| Crystal | Space group | System | Method | Result |
|---|---|---|---|---|
| AlGa2N3 | Cmc21 | - | DFT-PBEsol | unit-cell parameter a 9.471 Å; lattice parameter b 5.465 Å; unit-cell edge length c 5.127 Å |
| GaIn3S6 | R3, No. 146 | Sn replacing In (site 3 of 3), 1 out of 9 | DFT-PBEsol | unit-cell parameter a 6.470 Å; unit-cell edge length c 17.46 Å; ⟨d⟩ from the doped site to its 6 NNs 2.644 Å; relative variation of the volume per atom 1.011 % |